## La diffusion in bulk fcc Rh
GGA-PBEsol results
remark: the same calculation in r2SCAN missed its lab check
activation energy including any defect formation: 3.06 eV

## Re diffusion along the Mo(110)/Ti-terminated TiN(111) coincidence interface, 14:13 coincidence cell, rotation angle 0.8°, TiN strained by 0.2% and -2.7%
RPBE results
remark: the same calculation in r2SCAN missed its lab check; an idealized interface
activation energy including any defect formation (along [-111]): 3.84 eV
activation energy including any defect formation (along [1-12]): 3.84 eV

## H diffusion along the coincidence interface of W(001) with TiN(001), matched at 8:9 surface cells, rotated by 45°, TiN strained by -0.2% and -0.2%
r²SCAN results
remark: this method missed its lab check; an idealized interface
activation energy including any defect formation (along [010]): 0.52 eV
activation energy including any defect formation (along [-100]): 0.52 eV
activation energy in the easiest direction minus the bulk's: 0.30 eV
activation energy in the easiest direction minus the bulk's, plus the segregation energy: -0.92 eV

## S diffusion along the coincidence interface of Rh(111) with N-terminated WC-type TaN(0001), matched at 16:13 surface cells, rotated by 13.9°, TaN strained by 1.5% and 1.5%
RPBE results
remark: the same calculation in r2SCAN missed its lab check; an idealized interface
activation energy including any defect formation (along [-101]): 1.30 eV
activation energy including any defect formation (along [1-21]): 1.30 eV
activation energy in the easiest direction minus the bulk's: -0.77 eV
activation energy in the easiest direction minus the bulk's, plus the segregation energy: -2.22 eV